Simulation summary

With r2SCAN, we obtain for tetragonal Co3AgAl4 (space group P4/mmm) (at 1.5 GPa) a relative volume variation of -0.954 %.